Calculated properties

According to transition-state theory on r2SCAN+rVV10, the reaction RuO4 → RuO3* + O* at a full inhibitor layer of acetylacetone (enol) (bound by Hacac → C5H7O2* + ½ H2; 3.4 per nm²), less one molecule per cell, on TiN (100), bare (surface cell area 1.78 nm², p = 10 Pa) (remark: not checked against measurements; from a constrained structure, not a true saddle; its electronic state is in doubt; other bonds change too; with estimated vibrations) has a common logarithm of the net per-site reaction rate in s⁻¹ at 150 °C, competition from other reactions ignored of 4.3, a common logarithm of the net per-site reaction rate in s⁻¹ at 250 °C, competition from other reactions ignored of 4.3 and a common logarithm of the net per-site reaction rate in s⁻¹ at 350 °C, competition from other reactions ignored of 4.2. According to B3LYP-D4/C-PCM, the breaking of the Si-N bond by H<sub>2</sub>PO<sub>4</sub>⁻(aq) in SiN_x modeled as the cluster Si(OH)<sub>3</sub>-NHSiH<sub>3</sub> (associative attack at 1 molar etchant, with 3 more water molecules included explicitly) (remark: this method missed its lab check; ωB97M-V's Si-N barriers are far below those from measured etch rates) has a Gibbs free energy at 25 °C of the upper point relative to the lower point (points taken from the ωB97M-V barrier) of 57.5 kJ mol⁻¹. At the PBEsol on rescaled r2SCAN geometries level, a free-standing 1.07 nm thick (111) film of NiAl in Pm-3m (13 atomic layers, both faces Al-terminated, with 7.1 H atoms/nm² adsorbed in an ordered layer on the top face, 300 K, current along [10-1]) (remark: not checked against measurements) shows a Sharvin conductance per unit width with E<sub>F</sub> shifted by -0.2 eV of 8.95 G₀/nm, a Sharvin conductance per unit width with E<sub>F</sub> shifted by -0.1 eV of 9.65 G₀/nm, a Sharvin conductance per unit width with E<sub>F</sub> shifted by +0.1 eV of 10.2 G₀/nm and a Sharvin conductance per unit width with E<sub>F</sub> shifted by +0.2 eV of 9.96 G₀/nm. According to harmonic transition-state theory on RPBE//rev-vdW-DF2, the reaction Ru(tmm)(CO)3* → Ru(CH2C(CH)CH2)(CO)3* + H* on Ru(0001) precovered with 10.1 H per nm² (1.59 nm² cell, tmm: trimethylenemethane) (remark: the search may have missed a lower arrangement of the layer; may be too fast, as any rise to the separated fragments isn't counted) has a log₁₀ of the reaction probability per gas-surface collision at 300 °C, without blocking by the layer of -3.1. At the DFT-HSE06 level, tin substituting for aluminum (Sn<sub>Al</sub>) in corundum (aluminium oxide) (charge 0, spin 1/2, about C3 symmetry, nucleus: Sn with 6 O at 2.07 to 2.21 Å, part of the defect and with the most spin) (remark: this charge is never the stable one; the isotropic part lacks core polarization) shows an a<sub>iso</sub>(¹¹⁹Sn) of -24621 MHz and an A<sub>dip</sub>(¹¹⁹Sn) (A∥ = A<sub>iso</sub> + 2A_dip) of -65.7 MHz. At the r2SCAN+rVV10 level, monoclinic (P21/c) HfO2 with Ta on 6.25% of the cation sites and N on 3.12% of the anion sites (stress-free, one quasi-random Hf30Ta2O62N2 cell) shows an average Bader charge of Ta of 2.95 e, an average Bader charge of Hf of 2.72 e, an average Bader charge of O of -1.35 e and an average Bader charge of N of -1.68 e. At the r2SCAN on r2SCAN+rVV10 geometries level, an F atom (bonded to C, and to Mo of the surface; F-C 1.54 Å, F-surface Mo 2.28 Å) of intact adsorbed hexafluorobutadiene on clean Mo(110) surface (θ = 0.89 nm⁻²) (remark: at best metastable, as a reacted form is lower) shows a Bader effective charge of fluorine in the ground state of -0.62 e, an atoms-in-molecules (AIM) charge on F with the core vacancy present and its charge counted of -0.01 e and a gain in QTAIM electron population of the adsorbate due to the core hole (exaggerates the charge transfer) of 0.69. According to DFT-PBEsol, beryllium substituting for aluminum (Be<sub>Al</sub>) in aluminium arsenide (AlAs) (q = -1) has a Be self-force constant (same in all directions) of 6.8 eV/Å². At the r2SCAN+rVV10 level, SiH(NMe2)3 adsorbed on hydroxylated monoclinic HfO2(-111), with 2.3 terminal OH, 2.3 bridging OH and 2.3 H2O per nm² (undissociated, 0.76 molecules/nm²) shows a net QTAIM charge of the adsorbate of 0.08 e and a vacuum level shift upon adsorption of -0.56 eV. At the ωB97M-V//ωB97X-D3(BJ) level, the reaction TaF(NH<sub>2</sub>)(g) → Ta(NH<sub>2</sub>)(g) + F(g) (remark: not checked against measurements; a ground state's spin is unsure) shows a BDE at 0 K of 6.55 eV. At the rev-vdW-DF2 level, SiH<sub>2</sub>Br<sub>2</sub> on a tetragonal MoSi<sub>2</sub>(110) surface terminated by both Mo and Si atoms (remark: this method missed its lab check on binding energies; a pose with a barely broken bond is lower; some starts fell apart, so it may be short-lived) shows a Gibbs free energy change on adsorption (harmonic) at 200 °C and 10 Pa of -0.77 eV, a Gibbs free energy change on adsorption (harmonic) at 300 °C and 10 Pa of -0.51 eV and a Gibbs free energy change on adsorption (harmonic) at 400 °C and 10 Pa of -0.26 eV. According to DFT-PBEsol, GaN (wurtzite), Li content 4.17% and Si content 8.33% of cation sites (stress-free, Ga<sub>42</sub>Si<sub>4</sub>Li<sub>2</sub>N<sub>48</sub> SQS supercell, one configuration) (remark: the same calculation in r2SCAN+rVV10 missed its lab check) has an in-plane optical dielectric constant (perpendicular to c) of 5.70 and a high-frequency relative permittivity ε<sub>∞</sub> along c of 5.88. According to ωB97M-V/SMD//B3LYP-D4 with no outer waters, the aqueous conversion of [LaF(OH)(H2O)6]⁺ (distorted dodecahedral, singlet) to [LaF(OH)(H2O)4]⁺ (octahedral, singlet) (balanced by liquid water) (remark: not checked against measurements) has a change in standard Gibbs free energy at 25 °C of -11.4 kJ mol⁻¹. According to rev-vdW-DF2, Al<sub>13</sub>Rh<sub>4</sub> in C2/m has a formation enthalpy at 298 K including harmonic vibrational contributions of -0.599 eV atom⁻¹. According to scalar-relativistic r2SCAN, a free pair of neutral scandium and selenium atoms (positive sign corresponds to δ+ on Se, lowest electronic state obtained) has a dipole moment function μ(R) at R = 1.2 Å of -0.94 D, a dipole moment function μ(R) at R = 1.3 Å of 0.30 D, a dipole moment function μ(R) at R = 1.4 Å of -0.91 D, a dipole moment function μ(R) at R = 1.5 Å of -1.91 D, a dipole moment function μ(R) at R = 1.6 Å of -2.74 D and a dipole moment function μ(R) at R = 1.8 Å of -3.74 D. At the harmonic transition-state theory on rev-vdW-DF2 level, the bond-breaking step that turns adsorbed CoCl<sub>2</sub> into adsorbed CoCl plus chlorine adatom on Co/Si-terminated CoSi<sub>2</sub>(110) (remark: this method missed its lab check on barriers; it probably has a faster way to split) shows a log10 of the rate constant of the forward reaction in s⁻¹ at 200 °C of 11.1, a log10 of the rate constant of the forward reaction in s⁻¹ at 300 °C of 11.6, a log10 of the rate constant of the forward reaction in s⁻¹ at 400 °C of 11.9, a base-10 logarithm of the per-site reverse rate constant in s⁻¹ at 300 °C and unit coverages of 3.5 and a log10 of the fraction of gas-phase collisions with the surface that lead to reaction at 300 °C of 0.0. At the ωB97M-V/SMD//B3LYP-D4 level, the intermediate in the aqueous cleavage of the Ge-F bond of [GeF4-F]⁻ by water (helped by HF) (3 further explicit waters, etchant at 1 mol/L, associative path; at this point: adduct) shows a Ge(central)–F(leaving) Wiberg index of 0.48, an IAO net charge q(Ge) of the central atom of 1.88 e, an IAO partial charge of the leaving fluorine atom of -0.60 e and a Wiberg bond index of the newly formed Ge–O bond of 0.43. According to DFT-HSE06, N on Ge's site next to a vacancy of Ge in diamond-cubic Ge in Fd-3m (net spin 0 μB at charge -1 and 1 μB at charge -2) (remark: the spin is unsure; depends on the cell's size) has an offset ΔQ of the potential energy curve minima for charge states -1 and -2 of 2.92 amu^½ Å and a largest single-atom relaxation between charge states -1 and -2 of 0.13 Å. According to DD-PBE0 on HSE06 geometries, a substitutional magnesium atom (Mg<sub>Si</sub>) in elemental silicon (Si) (charge 0, spin 1, about C3v symmetry, nucleus: Si with 4 Si at 2.34 to 2.36 Å, 3.69 Å from the atom with the most spin, mean of 3 alike) (remark: the isotropic part lacks core polarization) has a Si-29 contact hyperfine constant of -5.48 MHz and a b(²⁹Si) (A∥ = a + 2b) of -1.88 MHz. At the r2SCAN molecular dynamics level, one impact of a neutral 4 eV Xe atom on clean Pt(111) surface (target at 0 K, bombarded at 45° to the normal, line of incidence 1.30 and 0.93 Å from two Pt atoms in the top surface plane, depth zero at the highest host atom, negative on the vacuum side) (remark: one trajectory, not a mean) shows a kinetic energy (KE) of the substrate atoms at a simulation time of 160.2 fs of 0.50 eV, a kinetic energy (KE) of the substrate atoms at a simulation time of 172.2 fs of 0.78 eV, a kinetic energy (KE) of the substrate atoms at a simulation time of 250.2 fs of 0.65 eV, a kinetic energy (KE) of the substrate atoms at a simulation time of 286.2 fs of 0.47 eV, a kinetic energy (KE) of the substrate atoms at a simulation time of 322.2 fs of 0.66 eV and a kinetic energy (KE) of the substrate atoms at a simulation time of 394.2 fs of 1.08 eV. According to scalar-relativistic r2SCAN, an isolated pair of neutral As and Te atoms (lowest electronic state found, spin-unrestricted) has a number of excess majority-spin electrons at a distance of 1.4 Å of 1, a number of excess majority-spin electrons at a distance of 1.5 Å of 1, a number of excess majority-spin electrons at a distance of 1.6 Å of 1, a number of excess majority-spin electrons at a distance of 1.8 Å of 1, a number of excess majority-spin electrons at a distance of 2 Å of 1 and a number of excess majority-spin electrons at a distance of 2.2 Å of 1. According to r2SCAN on HSE06 geometries, interstitial Fe in alpha-quartz SiO2 in P3221 (charge +2, spin 2, about C1 symmetry, nucleus: O with 2 Si at 1.67 Å and 1 Fe at 2.01 Å, 2.01 Å from the atom with the most spin, mean of 2 alike) has an eQV_zz/h at the ¹⁷O nucleus of -4.32 MHz and a Voronoi spin population of the atom of 0.067 electrons. According to DFT-r2SCAN, a Zn atom (bonded to 4 O; 3.49 Å from the defect) at an O vacancy holding one H (charge +1; as H on metal; the missing O was bonded to 2 Ga and 1 Zn; nearest metals Ga at 1.7 Å, Zn at 1.8 Å, Ga at 3.0 Å, Zn at 3.5 Å and Zn at 3.5 Å) in amorphous Ga-Zn oxide (Ga:Zn = 1:5) (remark: such values missed their lab check; a learned potential made the glass; includes a lasting rearrangement of the glass) has a ⁶⁷Zn NQCC (C_Q) of -27.2 MHz and an electric field gradient asymmetry parameter of 0.39. At the r2SCAN+rVV10 level, H<sub>2</sub>S on the bare Cu<sub>2</sub>O(111) surface (undissociated, 0.81 molecules/nm²) (remark: distant slab atoms move, so it may depend on the cell's size; the surface is metastable, as it has a lower form) shows a shortest adsorbate–surface S–Cu distance of 2.16 Å and a largest change in sulfur-hydrogen bond length on adsorption of 0.014 Å. At the r2SCAN-D4/SMD//B3LYP-D4 with 12 explicit outer waters level, the aqueous equilibrium [Al(H2O)6]³⁺ + P2O7⁴⁻ ⇌ [Al(HP2O7)(OH)(H2O)3]⁻ + 2 H2O (ligand, in any protonation state: pyrophosphate) (remark: the same calculation in ωB97M-V/SMD missed its lab check; the method's mean absolute error on like measurements is 1.9 log units) shows a common logarithm of the equilibrium binding constant at 25 °C of 15.3. According to optB88-vdW//r2SCAN+rVV10, the reaction AlMe3 → AlMe2* + Me* (AlMe3 = trimethylaluminium) at a full inhibitor layer of bis(dimethylamino)dimethylsilane (bound by SiMe2(NMe2)2 → SiC4H12N* + C2H6N*; 1.3 per nm²) on clean W(110) surface (1.48 nm² supercell) (remark: not checked against measurements) has a reaction energy from the separated reactants to the adsorbed products of -0.37 eV. According to scalar-relativistic ωB97M-V, a free pair of neutral aluminum and potassium atoms (lowest state found, referenced to the free atoms) (remark: not checked against measurements) has an E<sub>int</sub> at R = 2.6 Å of 0.188 eV and an E<sub>int</sub> at R = 2.8 Å of -0.161 eV. According to PBEsol (partly with r2SCAN force constants) + T-matrix and Boltzmann transport, interstitial lithium (Li<sub>i</sub>) in alpha-beryllia (defects of charge +1 at 1×10²⁰ cm⁻³, no scattering by free electrons or holes, mean over crystal directions) (remark: the same calculation in r2SCAN missed its lab check on dopants that give free carriers; the defect's scattering is probably a little low) has a lattice thermal conductivity at 300 K with defect scattering from force-constant changes only (defect mass neglected) of 266 W/m-K. According to r2SCAN + T-matrix and Boltzmann transport, bismuth substituting for arsenic (Bi<sub>As</sub>) in gallium(III) arsenide (GaAs) (electrically neutral) (remark: this method missed its lab check) has a defect concentration n<sub>d</sub> that lowers κ<sub>L</sub> by 10% at 300 K of 6.3e+18 per cm³ and a defect concentration n<sub>d</sub> that lowers κ<sub>L</sub> by 50% at 300 K of 1.5e+20 per cm³. At the TASK on r2SCAN geometries level, Al-substituted In<sub>2</sub>O<sub>3</sub> (Ia-3, 6.25% of the In sublattice, dopant concentration 1.9×10²¹ cm⁻³) (uncharged dopants in a regular array, each next to 6 oxygen atoms, r2SCAN lattice as before doping, point symmetry -3 at the dopant, SOC ignored) (remark: not checked against measurements; another form is close in energy, and other methods may prefer it) shows a number of delocalized host-band carriers per dopant atom of 0.00. At the RPBE level, the P_Al substitutional defect at the coincidence interface between RhAl(110) and O-terminated SiO<sub>2</sub>(0001) (α-quartz) (interfacial solute density of one atom per 1.25 nm², 10:6 surface cells in coincidence at 0°, SiO<sub>2</sub> side strained by 0.9% and -1.1%) (remark: the same calculation in r2SCAN missed its lab check; an idealized interface, with no sites tried inside the SiO2; the partner has distorted; the conductor would break within itself first; the fracture surfaces are metastable; the bare oxygen-rich face may have a lower form) shows a Rice-Wang strengthening energy per solute atom (positive = strengthening, negative = embrittling), solute remaining on the RhAl surface of -1.87 eV. According to r2SCAN+rVV10, a free-standing (0001) film of 4 cation layers cut from hexagonal (P-3m1) La2O3 (planes indexed in a 3.9 × 3.9 × 6.1 Å lattice, (2×2) surface mesh, loading of 7 H<sub>2</sub>O/53 Å² on each face) (remark: not checked against measurements; the film left that phase as it relaxed, and what it became depends on the search; the phase may yet survive in DFT; some molecules are loosely bound and turn easily; sensitive to the arrangement of H; the k-mesh can miss a band edge) has an ionisation energy I (mean of top and bottom faces) of 5.33 eV, an EA (average of both surfaces) of 0.82 eV and a computed VBM–CBM gap (counting any surface states) of 4.50 eV.